compound; case; theory; isotropic ¹⁷O hyperfine coupling a [MHz]; axial ¹⁷O hyperfine coupling b (A∥ = a + 2b) [MHz]; quadrupole coupling eQVzz/h of ¹⁷O [MHz]; net spin on the atom (in its Voronoi cell) [electrons]
monoclinic hafnium(IV) oxide; vacancy–vacancy defect pair (V_O–V_O), charge -1, spin 1/2, on the O site with 4 Hf at a mean 2.20 Å and the O site with 4 Hf at a mean 2.20 Å, about Ci symmetry, nucleus: O with 3 Hf at 2.03 to 2.11 Å, 3.6 Å from the atom with the most spin, mean of 2 alike; PBEsol on HSE06 geometries; -3.43; -1.70; 0.55; 0.031